Simulation summary

BaIrSbO6(11-20) surface (P312), thickness t = 5.3 Å / GAM / ionization potential 5.4 eV